Computed values

formula & system & method & remark & result \\
\hline
InGaZnO$_{4}$ (amorphous, low density, 5.24 g/cm³) & Ga atom (bonded to 4 O; 3.26 Å from the defect) at an O vacancy holding one H (charge +1; as H on metal; the missing O was bonded to 2 In and 1 Ga; nearest metals Ga at 1.8 Å, In at 2.3 Å, In at 2.4 Å, Ga at 3.3 Å and In at 3.4 Å) & LAK on r2SCAN geometries & such values missed their lab check; a learned potential made the glass & quadrupole coupling C_Q of ⁷¹Ga -20.4 MHz \\
clean (-111) face of HfO$_{2}$ in the monoclinic phase & Hf atom (in C9H24HfN3; bonded to 3 N, and to 3 O of the surface) of the adsorbed product of the step Hf(NEtMe)4 → Hf(NEtMe)3* + NEtMe*, at a coverage of 0.76/nm² & HSE06 ΔSCF on r2SCAN+rVV10 geometries & its lab check passed, but had no case like this; the product may have lower forms; less sure for a transition metal in a compound & core-level Hf 4f7/2 binding-energy shift (relative to the substrate's own line) -0.37 eV \\
gas-phase reaction SbH2(NMe2) → SbH2 + NMe2 & - & a collision-limit estimate on CCSD(T)//PBE0-D3(BJ) & not checked against measurements & log10 of an upper bound on the high-pressure rate constant in s⁻¹ (200 °C) -4.3; log10 of an upper bound on the high-pressure rate constant in s⁻¹ (300 °C) -0.4; log10 of an upper bound on the high-pressure rate constant in s⁻¹ (400 °C) 2.3 \\
m-zirconium oxide & O-site vacancy paired with a Zr-site vacancy ($\mathrm{V_{O}}$–$\mathrm{V_{Zr}}$), charge -1, spin 1/2, on the O site with 3 Zr at a mean 2.09 Å, about C1 symmetry, nucleus: O with 2 Zr at 2.15 to 2.22 Å, with the most spin & r2SCAN on HSE06 geometries & this charge is never the stable one & quadrupole coupling eQVzz/h of ¹⁷O -14.5 MHz; net spin on the atom (in its Voronoi cell) 0.849 electrons \\